Simulation summary

When InGeTe3 in R-3 is calculated with PBEsol, the formation energy from the elements is -0.16 eV atom⁻¹.

When rhombohedral Al4C3 in R-3m is calculated with r²SCAN, the formation energy from the elements is -0.21 eV atom⁻¹. As measured, it has a formation enthalpy of -215.8 kJ/mol (298 K).

We ran r²SCAN on HfZrSb in I4/mmm and found that its formation energy from the elements is -0.65 eV atom⁻¹.

When Zn2VN3 in Cmc21 is calculated with r²SCAN, the formation energy from the elements is -0.59 eV atom⁻¹.

When AgCu2PS4 in Pmn21 is calculated with r²SCAN+rVV10, the formation energy from the elements is -0.34 eV atom⁻¹.

We ran r²SCAN on Sc2Hf3N4 in C2/m and found that its formation energy from the elements is -1.82 eV atom⁻¹.

When LBO (LiB3O5) in Pna21 is calculated with r²SCANh, the formation energy from the elements is -2.61 eV atom⁻¹. When it is measured, the formation enthalpy is -1113.7 kcal/mol for Li2B6O10 (polycrystal, 298 K, solution calorimetry).

We ran PBE0 on Sm3WO6Cl3 in P63/m and found that its formation energy from the elements is -2.96 eV atom⁻¹.

When Mg2HgSe3 in Imm2 is calculated with r²SCAN+rVV10, the formation energy from the elements is -1.03 eV atom⁻¹.

We ran r²SCAN0 on clathrate-I Ge19Sb4I4 and found that its formation energy from the elements is -0.07 eV atom⁻¹.

When fresnoite-type Tl2V3O8 is calculated with r²SCAN+U, the formation energy from the elements is -2.12 eV atom⁻¹.

When Sc4AsS4 in I4/m is calculated with r²SCAN, the formation energy from the elements is -2.01 eV atom⁻¹.

We ran optB86b-vdW on AgOCN in P21/m and found that its formation energy from the elements is -0.27 eV atom⁻¹. Experiment gives it a formation enthalpy of -88.3 kJ/mol, or -0.229 eV/atom (298.15 K).

We ran r²SCAN on LiSn4Se5 in I4/m and found that its formation energy from the elements is -0.57 eV atom⁻¹.

We ran HSE06 on NaCd2BO4 in I-42m and found that its formation energy from the elements is -1.62 eV atom⁻¹.

We ran r²SCAN+rVV10 on Ag2CuSbSe4 in I-42m and found that its formation energy from the elements is -0.13 eV atom⁻¹.

We ran r²SCAN on HgTl2O in R3m and found that its formation energy from the elements is -0.49 eV atom⁻¹.

We ran PBEsol on Sr2Cu2ZnO2S2 in I4/mmm and found that its formation energy from the elements is -1.52 eV atom⁻¹.

When KCaV2F9 in C2221 is calculated with r²SCAN+U, the formation energy from the elements is -3.44 eV atom⁻¹.

We ran r²SCAN+U+rVV10 on CuMn3Br8 in C2/m and found that its formation energy from the elements is -1.03 eV atom⁻¹.

We ran r²SCAN on Dy3CuO in Cmcm and found that its formation energy from the elements is -1.39 eV atom⁻¹.

When ScHf3N4 in Cmmm is calculated with r²SCAN, the formation energy from the elements is -2.01 eV atom⁻¹.

When CaLaCrTiO6 in Pc is calculated with r²SCAN, the formation energy from the elements is -3.33 eV atom⁻¹.

When GdVO3 in Pnma is calculated with r²SCAN, the formation energy from the elements is -3.25 eV atom⁻¹.